Computed values

| Formula | Symmetry | Case | Method | Remark | E$_{form}$ [eV] |
|---|---|---|---|---|---|
| rhombohedral Ta$_{3}$ZrC$_{4}$ | No. 166 | neutral vacancy on the Zr sublattice, 32-atom cell, from the pure elements | LDA | doubtful: it includes the strain energy of another functional's geometry | 6.9 |
| tetragonal PdPt$_{2}$ | No. 139 | neutral vacancy on the Pt sublattice, 27-atom cell, Pd-rich | PBEsol | - | 1.2 |
| orthorhombic SnAg$_{2}$GeTe$_{4}$ | No. 42 | neutral H at an interstitial site, 32-atom cell, from the pure elements | optPBE-vdW | doubtful: it includes the strain energy of another functional's geometry | 0.8 |
| rhombohedral Zn$_{3}$Hg$_{2}$S$_{3}$Se$_{2}$ | No. 160 | neutral Se-on-S antisite (site 1 of 3), 40-atom cell, from the pure elements | PBEsol | - | 0.1 |
| CdIn2SeTe3 | P1 | neutral In vacancy (site 1 of 2), 35-atom cell, from the pure elements | r2SCAN+SOC | doubtful: it includes the strain energy of another functional's geometry | 3.4 |
| monoclinic AgMgF$_{4}$ | No. 14 | neutral vacancy on the Ag sublattice, 24-atom cell, from the pure elements | rev-vdW-DF2 | doubtful: it includes the strain energy of another functional's geometry | 3.1 |
| orthorhombic Ag$_{5}$SrSe$_{4}$ | No. 71 | neutral vacancy on the Se sublattice (6-fold site), 30-atom cell, from the pure elements | LDA | doubtful: it includes the strain energy of another functional's geometry | 2.2 |
| NaSr4B3N6 | Im-3m | neutral B-on-N antisite, 28-atom cell, from the pure elements | PBEsol | - | 5.6 |